cristobalite-like GeSe2 (space group I-42d), Pd interstitial defect | r2SCAN+rVV10 with HSE06 band edges (remark: a lower state may be missing; a further charge may be stable) | lowest charge state that is stable 0.00 e
Ru(chd)(CO)* → Ru(CO)* + chd* on Ru(10-11), chd: 1,3-cyclohexadiene | harmonic transition-state theory on RPBE//rev-vdW-DF2 (remark: an adsorbate's ring lies on the surface, and has nearly left its metal; close to its periodic image, so may depend on the cell's size; the barrier may be too low, as DFT didn't follow the whole path; DFT didn't follow the whole path) | log10 k_fwd (s⁻¹) at 200 °C 0.5 | log10 k_fwd (s⁻¹) at 300 °C 2.7 | log10 k_fwd (s⁻¹) at 400 °C 4.3
hydroxylated monoclinic HfO2(-111), with 2.3 terminal OH and 2.3 bridging OH per nm², surface O atom (bonded to H and 3 Hf; donating an H bond to Cl; 1.1 Å below the adsorbate-free surface's top heavy atom) beside reacted SiMeCl3 (split into CH3Cl2Si (on Hf and O) and Cl (on Hf)), coverage 0.76 per nm² | HSE06 ΔSCF on r2SCAN+rVV10 geometries (remark: its lab check passed, but had no case like this; other products may be lower) | O 1s core ionization energy (relative to the vacuum level of the surface with no adsorbate, calibrated using one experimental peak) 536.89 eV | O 1s binding energy shift relative to the substrate peak 1.70 eV
initially clean Ir(100) after adsorption of 6.8 N atoms per nm², reaction N(g) → N(surface), 1.18 nm² supercell | rev-vdW-DF2//r2SCAN+rVV10 (remark: r2SCAN+rVV10 missed its lab check) | mean energy of reaction for building up this coverage from zero -5.35 eV
tetragonal (P42/nmc) ZrO2 with Ca on 3.12% of the cation sites, compensating vacancies on 1.56% of the O sites and uncompensated vacancies on 3.12% of the O sites, stress-free, one quasi-random Zr31CaO61 cell | r2SCAN (remark: the same calculation in r2SCAN+rVV10 missed its lab check) | E − E_Pca2_1 12.3 meV per formula unit
the second transition state in the aqueous cleavage of the Si-N bond of Si(NH2)(OH)2-N(SiH3)2 (a cluster model of silicon nitride) by HF with H3PO4, 3 further explicit waters, etchant at 1 mol/L, its parts already together, associative path; at this point: H transfer | B3LYP-D4/C-PCM | internuclear distance of the scissile Si–N bond to the leaving group 1.872 Å | magnitude of the imaginary vibrational frequency 773 cm-1
silicon (001)-2x1 passivated with chlorine except at the sites involved, reaction B(CH3)3(g) → B(CH3)2* + CH3* (dissociative adsorption) at the two atoms of one dimer (bare Si and bare Si), cell area 2.36 nm² | transition-state theory on RPBE//r2SCAN+rVV10 (remark: r2SCAN+rVV10 missed its lab check on barriers) | log10 of the pseudo-first-order rate constant (s⁻¹) for reaction of a free site with the gas at 1 Torr and 400 °C -6.0 | log10 of the pseudo-first-order rate constant (s⁻¹) for reaction of a free site with the gas at 1 Torr and 600 °C -4.3 | log10 of the pseudo-first-order rate constant (s⁻¹) for reaction of a free site with the gas at 1 Torr and 800 °C -3.2 | log10 of the pseudo-first-order rate constant (s⁻¹) for reaction of a free site with the gas at 1 Torr and 1000 °C -2.5
protolytic elimination of HI from NbI5 + H2O2 to form Nb(OOH)I4 in the gas phase | PBE0-D3(BJ)//ωB97X-D3(BJ) (remark: the same calculation in ωB97M-V missed its lab check on transition metals' reaction enthalpies) | enthalpy change from reactants to products at 298 K -21.5 kJ mol⁻¹